ZrWO4 [P21/c] by SCAN -> formation enthalpy -2.87 eV/atom
Cu15RhB16S32 [P-4] by r2SCANh -> formation enthalpy -0.46 eV/atom
Y4N2Te3 [C2/m] by r²SCAN -> formation enthalpy -1.78 eV/atom
In2SiTe [I-42d] by HSE06+D3 -> formation enthalpy -0.07 eV/atom
Cs2Ba4Sc22Ge6N17 [I4/mmm] by r²SCAN -> formation enthalpy -1.61 eV/atom
SrNb2O3 [I4/mmm] by r²SCAN -> formation enthalpy -2.42 eV/atom
SrLaMnAlO6 [P4/nmm] by r2SCAN+rVV10 -> formation enthalpy -3.21 eV/atom
CaZrSiS2 [P4/nmm] by r²SCAN -> formation enthalpy -1.63 eV/atom
RuRh2 [P-3m1] by GGA-PBEsol -> formation enthalpy 0.01 eV/atom
Zn2Fe7O12 [I41/amd] by r2SCAN+U -> formation enthalpy -1.68 eV/atom
PbBiMn2AlO8 [C2/m] by r2SCAN+U+rVV10 -> formation enthalpy -1.97 eV/atom
ordered Mg0.5Zn0.5O [Pna21] by r2SCAN+rVV10 -> formation enthalpy -2.29 eV/atom
Y3Ag2Al7 [R-3m] by r²SCAN -> formation enthalpy -0.50 eV/atom
Cs2SiP2 [Ibam] by r²SCAN -> formation enthalpy -0.62 eV/atom
Sr8Hf3Ge5O24 [P4/m] by r²SCAN -> formation enthalpy -2.92 eV/atom
LaHf2Ir2 [I4/mmm] by r²SCAN -> formation enthalpy -0.90 eV/atom